DFT results

Crystal  Symmetry  System  experiment  Theory  Remark  Result
AsSe  P-3m1  -  As4Se4 (monoclinic, P21/c): formation enthalpy = -154 kJ/mol (298.15 K)  PBE+D3(BJ)  -  E_f -0.10 eV/atom
La2YAl3O9  Cmmm  -  -  DFT (PBE)  -  largest Al–ligand distance in the first coordination shell 1.907 Å
NaTi4BiO8  R3m  -  -  SevenNet-0 (machine-learned potential)  -  lowest optical phonon frequency at Γ (imaginary shown as negative) 89.42 cm^-1
ordered Mg0.75Zn0.25Se  P-43m  -  -  DFT (PBE)  -  static relative permittivity 8.1
KCuH2S2  P-4m2  at 8 GPa  -  PBE+D3(BJ)  -  density of states within about 0.2 eV of the Fermi energy 0.021 states/eV per atom
Sc3Al2N5  Immm  -1% biaxial strain in the (001) plane  -  DFT (PBE)  -  computed energy band gap 0.45 eV
Al3As2Sb  I-4m2  -  -  AM05  doubtful  CBM effective mass 0.13 m_0
rhombohedral perovskite BiAlO3  -  -  -  DFT (r2SCAN)  -  CBM effective mass 0.38 m_0